First-principles data

PBEsol gives Ni3La in R-3m (12 GPa) a calculated band gap E_g of 0.0 eV. PBEsol predicts that Hf2ZrGeO8 in C2/m has a calculated band gap E_g of 2.0 eV.